formula	case	theory	remark	result
amorphous InGaZnO4 (cooled at 270 K/ps)	O atom (neighbours Ga at 1.85 Å (which has 4 O), In at 2.11 Å (5 O), In at 2.13 Å (5 O); 2.42 Å from the defect) at an O vacancy (charge +2; the missing O was bonded to 1 In, 1 Ga and 2 Zn; nearest metals Ga at 2.2 Å, In at 2.4 Å, Zn at 2.7 Å, Zn at 2.9 Å and Ga at 3.3 Å)	r2SCAN ΔSCF	not checked against measurements; a learned potential made the glass; without the cell's charged background, about 0.2 eV higher per unit of positive charge	core-electron binding energy shift ΔCEBE of O 1s from the O mean in the defect-free film 0.72 eV
amorphous SiO2 with 2.1 OSiMe3 and 2.1 OH per nm²	O atom (in O4Ru; bonded to Ru, and to C of the surface) of reacted RuO4 (turned into CH3O4Ru (with CH3 from the slab, on Si)), areal coverage of 0.69 per square nanometer	r2SCAN ΔSCF on r2SCAN+rVV10 geometries	not checked against measurements; one small patch, and a learned potential made the glass; the surface is metastable, as it has a lower form; other products may be lower	O 1s binding energy minus that of O bonded to Ru in gaseous RuO4 -2.33 eV; initial-state component of the O 1s binding energy shift with respect to O bound to Ru in gaseous RuO4 -1.71 eV; screening contribution to the O 1s binding energy shift with respect to O bound to Ru in gaseous RuO4 -0.62 eV